First-principles data

β-cristobalite AlPO4; r2SCAN, of the electrons alone, at long wavelengths; real part of the refractive index 1.397; optical anisotropy Δn 0.000 [measured: AlPO4 (berlinite, P3121): refractive index = 1.524 (mean of ordinary and extraordinary indices, wavelength not clearly stated)]
Mg2(CH2O2N)(BO3) in Ama2; r2SCAN, of the electrons alone, at long wavelengths; real part of the refractive index 1.451; optical anisotropy Δn 0.089
Li4IrO4 in I4/m; HSE06, on the structure from r2SCAN, of the electrons alone, at long wavelengths; real part of the refractive index 1.928; optical anisotropy Δn 0.250
Na2BaMgI6 in P21; r2SCAN, of the electrons alone, at long wavelengths; real part of the refractive index 1.889; optical anisotropy Δn 0.007